DFT results

* IrB₃S₃(100) surface (Cmc2₁, no. 36): r2SCAN surface energy 1.00 J/m2
* Pt₃Cd(110) surface (Cmmm, no. 65): PBE surface energy 1.17 J/m2
* TiSiSe (Pnma), (101) surface: r2SCAN+rVV10 surface energy 1.02 J/m2
* K₂ZnO₂(101) surface (Ibam, no. 72): r2SCAN+rVV10 surface energy 0.61 J/m2
* RbPaO3 (Pm-3m), (100) surface: r2SCAN+rVV10 surface energy 1.18 J/m2
* YMo₂(111) surface (Fd-3m, no. 227), alternative termination: PBE surface energy 1.90 J/m2
* Th₂Ru₂Al(112) surface (Immm, no. 71): r2SCAN surface energy 1.15 J/m2
* CaScRh2 (Fm-3m), (331) surface: PBE surface energy 1.27 J/m2